First-principles data

DFT (PBEsol) predicts that VSb3N5 (Cm) has a mean density of states in a window of roughly ±0.2 eV centred on E_F of 0.278 states/eV per atom.

DFT (r2SCAN) gives Ru₃Ni₃Ge₂Si₂ (Cm, #8) ((010) biaxial strain, ε = +1%) a mean density of states in a window of roughly ±0.2 eV centred on E_F of 0.671 states/eV per atom, an elastic strain energy of 1.838 meV per atom and an average in-plane stress (σ_xx + σ_yy)/2 (tensile > 0) of 2.117 GPa.